{"compound": "IrSi2", "space_group": "#58", "method": "LDA", "mean density of states in a window of roughly ±0.2 eV centred on EF [states/eV per atom]": 0.335}
{"compound": "N3ScV2", "space_group": "#71", "system": "on the lattice of ScTi2N3", "method": "HSE", "mean density of states in a window of roughly ±0.2 eV centred on EF [states/eV per atom]": 0.481}
{"compound": "AsBaBeH", "space_group": "#156", "method": "LDA", "cell volume per atom [Å³ per atom]": 17}
{"compound": "MgSeTe4Zn4", "space_group": "#82", "method": "GGA-PBEsol", "conduction-band effective mass [m_e]": 0.10}
{"compound": "Co2Gd2GeSi5", "space_group": "#38", "method": "optB88-vdW+U", "net magnetization [μB/atom]": 1.4}
{"compound": "TaPd", "space_group": "P4/nmm", "system": "+3% biaxial strain in the (001) plane, other dimensions held", "method": "HISS", "lowest q = 0 optical phonon frequency ν_opt (minus sign if imaginary) [cm⁻¹]": 129.4}
{"compound": "Ba2H6Mg", "space_group": "#164", "method": "GGA-PBEsol", "remark": "without LO-TO splitting", "maximum zone-center phonon frequency (no LO-TO splitting) [cm⁻¹]": 1202}
{"compound": "In2TiZn", "space_group": "#123", "method": "HSE", "remark": "doubtful: differences from other cells or methods may come from unequal k-meshes, smearings or other settings", "GH [GPa]": 53.31, "aggregate Young's modulus Y (VRH) [GPa]": 134.3, "elastic modulus C11 [GPa]": 170.5, "elastic modulus C12 [GPa]": 51.52, "elastic modulus C13 [GPa]": 55.57, "elastic modulus C33 [GPa]": 171.3}